We ran GGA-PBEsol on Au substituting for Pd in Y3PdAg2 (space group P4/mmm) (1 in 4) and found that its substitution energy is -0.06 eV.
When the point defect Bi_Pb in NbAlPb2O6 (space group Fm-3m, No. 225) (1 out of 8) is calculated with PET-OMat-S (machine-learned potential), the substitution energy is 0.65 eV.